underdense amorphous InGaZnO4 of density 5.24 g/cm³, H atom (neighbours Ga at 1.59 Å (which has 3 O), Zn at 1.98 Å (3 O); nearest O at 2.82 and 2.84 Å) at an O vacancy holding one H (charge +1; as H on metal; the missing O was bonded to 2 Ga and 1 Zn; nearest metals Ga at 1.8 Å, Zn at 2.0 Å, Ga at 2.7 Å, Zn at 3.1 Å and Zn at 3.6 Å) by r²SCAN (remark: such values missed their lab check, which had only other elements; a learned potential made the glass) → ²H quadrupole coupling C_Q (eQV_zz/h) 0.071 MHz, electric field gradient asymmetry parameter 0.18